Simulation summary

| Formula | Space group | Case | Theory | Remark | Result |
|---|---|---|---|---|---|
| clean W(110) surface | - | reaction Hf(NMe2)4 → C8H23HfN4* + H* (by C-H scission; Hf(NMe2)4 = tetrakis(dimethylamido)hafnium) at a full inhibitor layer of CF3COOH (bound by CF3COOH → C2OF3* + O* + ½ H2; 3.4 per nm²), 1.48 nm² cell, gas at 10 Pa | transition-state theory on rev-vdW-DF2//r²SCAN+rVV10 | not checked against measurements; from a constrained structure, not a true saddle; with estimated vibrations | log10 γ (γ = reaction probability per collision) at 250 °C 0.0 |
| a 6-atom Mo cluster on bare MgO(100) | - | lowest form found, unreacted with the surface | HSE06+D3(BJ)//r²SCAN+rVV10 | the same calculation in r2SCAN+rVV10 missed its lab check | cluster binding energy per atom vs. separated adatoms on the surface (positive = bound) 2.24 eV; E_b = (E_slab + n E_atom − E_cluster/slab)/n 3.09 eV; energy required to break up into separate 4- and 2-atom clusters on the surface 2.64 eV |
| polar orthorhombic (Pca21) HfO2 with Mn on 9.38% of the cation sites and compensating vacancies on 4.69% of the O sites | - | stress-free, one quasi-random Hf29Mn3O61 cell | hybrid DFT (HSE06) | not checked against measurements; the polar phase is strongly distorted | one third of the trace of the optical dielectric tensor 4.32 |
| amorphous InGaZnO4 | - | O atom (bonded to 2 In, 1 Ga and 1 Zn; 3.01 Å from the defect) at an O vacancy (charge 0; the missing O was bonded to 3 In; nearest metals In at 1.7 Å, In at 1.8 Å, In at 2.1 Å, Zn at 3.1 Å and In at 3.2 Å) | DFT (r2SCAN) | not checked against measurements; a learned potential made the glass; with the core hole its sign may differ | initial-state ΔBE(O 1s) vs. the O mean in the defect-free film -0.14 eV; initial-state chemical shift of the O 1s XPS binding energy from the same atom's defect-free value 0.17 eV |
| amorphous Si2N2O with surface coverages of 1.7 nm⁻² for NH2, 3.4 nm⁻² for OH and 3.4 nm⁻² for NH | - | reaction N-H* + AsH3 → N-AsH2* + H2, 1.18 nm² cell | HSE06-D3(BJ)//r²SCAN+rVV10 | r2SCAN+rVV10 missed its lab check on barriers; its edge-sharing tetrahedra may be unusually reactive; one patch of a glass that a learned potential made; the slab has a lower form | surface reaction barrier starting from the adsorbed state 2.23 eV; ΔE‡ relative to the separated reactants 1.84 eV |
| amorphous phase of In-Ga-Zn-O with 1:1:2 cation stoichiometry | - | 10 non-hydroxyl O atoms (those within 4 Å of the defect) at interstitial H (charge +1; as a hydroxyl; nearest metals Ga at 2.4 Å, Ga at 2.6 Å, In at 2.8 Å, Zn at 3.1 Å and In at 3.3 Å) | DFT (r2SCAN) | not checked against measurements; a learned potential made the glass; without the cell's charged background, about 0.2 eV higher per unit of positive charge | average defect-induced change in the initial-state O 1s binding energy of the same atoms 0.14 eV |
| N on O's site in amorphous In-Ga-Zn oxide (In:Ga:Zn = 3:1:2) | - | at an O site originally bonded to Ga at 1.95 Å, In at 2.08 Å, In at 2.19 Å, In at 2.27 Å | DFT (r2SCAN) | a learned potential made the glass; not checked against measurements, and a related check on crystals missed; the RPA puts such levels lower in energy; one site in one model | (+/−) CTL below the CBM 0.41 eV |
| clean Pt(111) surface | - | one impact of a neutral 6.8 eV Xe atom, incident at 45° from the normal, on a line that passes 1.40 Å from Pt at the top and 1.12 Å from Pt at the top, slab at 0 K, depths below the host's highest atom, negative above it | r²SCAN molecular dynamics | one trajectory, not a mean | E_kin,slab(t = 128.4 fs) 0.64 eV; E_kin,slab(t = 134.2 fs) 0.90 eV; E_kin,slab(t = 191.9 fs) 1.09 eV; E_kin,slab(t = 246.3 fs) 0.82 eV; E_kin,slab(t = 300.4 fs) 1.02 eV; E_kin,slab(t = 354.9 fs) 1.56 eV |
| ionizing collision of an electron with a free MgFCl molecule producing MgCl + F⁺ + 2e | - | - | ωB97M-V//ωB97X-D3(BJ) | not checked against measurements | E_th (thermochemical, 0 K) 23.42 eV |
| SiH3Cl_ads → SiH2Cl_ads + H_ads on silicon-terminated Mo3Si(110) | - | - | rev-vdW-DF2 | - | Si-H bond length in the transition state (breaking bond) 2.34 Å; TS imaginary mode frequency with a frozen slab (absolute value) 388 cm^-1; net Bader charge on the adsorbate in the activated complex -0.59 e; ΔZPE‡ (forward) -0.07 eV |
| process e⁻ + Se(SiH3)2 → Se(SiH3) + SiH3⁻ (dissociative attachment, gas phase) | - | - | ωB97M-V//ωB97X-D3(BJ) | not checked against measurements | E_th (thermochemical, 0 K) 1.81 eV |
| 4H-SiC(0001), with one OH on each top Si atom | - | I atom (bonded to Hf; one of 4 alike) of intact adsorbed HfI4, coverage 1.02 per nm² | r²SCAN ΔSCF on r²SCAN+rVV10 geometries | its lab check passed, but had no case like this; an idealized termination | iodine 3d5/2 ionisation energy referred to the adsorbate-free surface's vacuum level after calibration against a single measured line 623.18 eV |
| hexagonal HfI3 | P6_3/mcm | r2SCAN structure | HSE06 + Boltzmann transport with a constant mean free path | not checked against measurements; without dispersion, so weakly bound layers or chains may lie too far apart; this method found a gap on its coarse mesh, which may be false | transverse orbital magnetoresistance Δρ/ρ at Bλ = 100 T nm (averaged over three axes) 0.74 %; transverse orbital magnetoresistance Δρ/ρ at Bλ = 1000 T nm (averaged over three axes) 41 %; longitudinal orbital magnetoresistance Δρ/ρ at Bℓ = 100 T nm, averaged over three axes 0.21 %; longitudinal orbital magnetoresistance Δρ/ρ at Bℓ = 1000 T nm, averaged over three axes 14 % |
| clean Ru(0001) surface | - | Ru atom (in C12H13Ru; bonded to 8 C, and to 3 Ru of the surface) of reacted (benzene)(1,3-cyclohexadiene)ruthenium (split into C12H13Ru (on Ru) and H (on Ru)), coverage 0.99 per nm² | r²SCAN ΔSCF on r²SCAN+rVV10 geometries | not checked against measurements; other products may be lower; less sure for a transition metal in a compound | core-level Ru 3d5/2 binding-energy shift (relative to Ru bonded to 10 C in gaseous Ru(C6H6)(chd), after adding the adsorbate-free surface's work function) -0.22 eV; initial-state part of the Ru 3d5/2 shift (relative to Ru bonded to 10 C in gaseous Ru(C6H6)(chd), after adding the adsorbate-free surface's work function) 2.19 eV; final-state (screening) part of the Ru 3d5/2 shift (relative to Ru bonded to 10 C in gaseous Ru(C6H6)(chd), after adding the adsorbate-free surface's work function) -2.41 eV |
| cubic BN | F-43m | Mg incorporated on the B sublattice, charge -1, no free-carrier scattering, 1e20 defects/cm³ | HSE06 (partly with r²SCAN force constants) + T-matrix and Boltzmann transport | the same calculation in r2SCAN missed its lab check on dopants that give free carriers; the defect's scattering is probably a little low | lattice thermal conductivity (T = 300 K, boundary mean free path Λ_b = 20 nm) 56.6 W/m·K; lattice thermal conductivity (T = 300 K, boundary mean free path Λ_b = 100 nm) 135 W/m·K; lattice thermal conductivity (T = 300 K, boundary mean free path Λ_b = 1000 nm) 246 W/m·K |
| polar o-phase (Pca21) Hf0.5Zr0.5O2 (100) film with 6 layers of metal ions and vacuum on both sides | - | polar axis c, Hf and Zr in alternate planes, with 1 HCl taken up on each face per 26 Å² cell | r²SCAN+rVV10 | not checked against measurements; sensitive to the arrangement of H; the k-mesh can miss a band edge | ionisation potential at the positive polar surface 7.55 eV; ionization potential of the negatively polarized surface 7.77 eV; EA of the positively polarized surface 3.78 eV; electron affinity (negative polarization face) 4.00 eV; computed band gap E_g (counting any surface states) 3.8 eV |
| cubic diamond (C) | - | F at an interstitial site | r²SCAN with HSE06 band edges | a lower state may be missing; not converged with the cell's size; such peaks were too low in GaN | peak photon energy emitted if hole capture by the -1 charge state is radiative 4.83 eV |
| amorphous SiO2 with 4.1 OH per nm² | - | reaction O-H* + MoO2Cl2 → O-MoO2Cl* + HCl at a full inhibitor layer of acetic acid (bound by AcOH + OH* → C2H3O2* + H2O; 3.4 per nm²), less one molecule per cell,, 1.45 nm² cell | ωB97M-V//r²SCAN+rVV10 | not checked against measurements; one patch of a glass that a learned potential made; the separated products may be too high; the slab has a lower form | reaction energy from the separated reactants to the separated products -0.02 eV |
| Ta | Im-3m | jump of one solute Ru atom into a neighboring Ta vacancy, 2.86 Å jump with fractional vector 0.5, 0.5, 0.5 | DFT (PBEsol) | not checked against measurements | migration barrier 1.31 eV |
| oxygen vacancy near the a-Al2O3/a-SiO2 interface | - | 0.1 Å into the amorphous SiO2 from interface 2, at a site bonded to 1 Al + 1 Si | hybrid DFT (HSE06) | one site in one model; a nearby site is lower; a lower state of another sort isn't counted; includes a wider rearrangement of the stack; not converged with the cell's size; this method missed its lab check | effective correlation energy U (negative for negative-U behavior), charge state +1 -0.49 eV |
| the reaction Mo(NH2)Cl5* → Mo(HCl)(NH)Cl4* on Mo/N-terminated β-Mo2N(001) | - | - | rev-vdW-DF2 | this method puts whole depositions too far uphill | ΔE_rxn (species adsorbed separately) 0.58 eV |
| As + SH⁻ dissociation channel of gaseous As(SH)⁻ | - | - | ωB97M-V//ωB97X-D3(BJ) | not checked against measurements | dissociation energy at 0 K 1.56 eV |
| gas-phase dissociation Zr(SMe)4 → Zr(SMe)3 + SMe | - | - | B2GP-PLYP-D3(BJ)//ωB97X-D3(BJ) | not checked against measurements | ΔE_diss(0 K) 3.82 eV |
| a-Si3N4 with 4.3 NH2/nm² and 4.3 NH/nm² | - | C atom (bonded to H and 2 C; one of 3 alike) of intact adsorbed pyridine, coverage 0.86 per nm² | HSE06 ΔSCF on r²SCAN+rVV10 geometries | not checked against measurements; one small patch, and a learned potential made the glass; the surface is metastable, as it has a lower form; less sure, as electrons probably drifted into a level that the hole pulls down | core-level C 1s binding-energy shift (relative to C bonded to H and 2 C in gaseous pyridine, 1.39 and 1.39 Å from its heavy neighbours) -0.85 eV |